DFT results

compound; system; theory; remark; Eb (Marcus), hole capture, q = +2 [eV]
low quartz (SiO2); pair made of a fluorine-for-oxygen substitution and a missing oxygen atom, total magnetic moment 0 μB for q = +3 and 1 μB for q = +2, metastable configuration at q = +2; DD-r2SCAN; "one charge is never the lowest (negative U); the pair isn't bound at some charges; an unsure charge correction; one vibration describes it poorly; other motions may carry the capture; the carrier changes its orbital on the way; from an extrapolated curve; such barriers missed their lab check, and real ones can be far lower"; 0.13